First-principles data

TASK on r²SCAN+rVV10 geometries run on a shorted capacitor of wurtzite Al0.67Sc0.33N (0001) between Mo(110) electrodes, 8 cation planes thick, ordered alloy with zigzag chains of the rarer cation, bcc Mo strained to fit the film, abrupt single-domain model, with 1 N removed and 1 O added for each outermost cation at its top interface, at the top electrode (remark: the same calculation in r2SCAN+rVV10 missed its lab check; includes any change in the interface's bonding) finished: change in the electron barrier on polarization switching (pointing away from the electrode minus toward it) = 0.08 eV